First-principles data

- monoclinic zirconium dioxide, Sr atom occupying a Zr lattice site (Sr_Zr), charge -1, spin 1/2, about C1 symmetry, nucleus: Zr with 7 O at 2.03 to 2.44 Å, 2.04 Å from the atom with the most spin: DD-PBE0 on HSE06 geometries (remark: this charge is never the stable one; the isotropic part is numerically unsure by about 3 MHz; the isotropic part lacks core polarization) isotropic ⁹¹Zr HFCC 13.8 MHz
- HZO (Pc), F-La pair (F_O–La_Hf), polar orthorhombic phase, Hf and Zr in alternate (001) planes, charge -1, spin 1/2, on the O site with 1 Hf and 2 Zr at a mean 2.11 Å, about C1 symmetry, nucleus: Zr with 6 O at 2.10 to 2.40 Å and 1 F at 2.16 Å, with the most spin: DD-PBE0 on HSE06 geometries (remark: hardly checked against measurements for such a metal; much of the isotropic part may be the PAW potential's error; the isotropic part is numerically unsure by about 3 MHz; the orbital term is left out, and may be large; the isotropic part lacks core polarization) isotropic ⁹¹Zr HFCC 68.3 MHz